First-principles data

Formula & Case & Method & Shortest B-Mo contact [angstrom] & net Bader charge of the B solute atom [e] & Δδ$_{n}$ (normal expansion, relative to clean GB) [angstrom] \\
\hline
B-doped Σ9 (114)[1$\bar{1}$0] symmetric tilt grain boundary in bcc Mo & at interstitial sites, 4.75 atoms nm⁻² of solute & DFT (r2SCAN) & 2.24 & -1.15 & 0.20 \\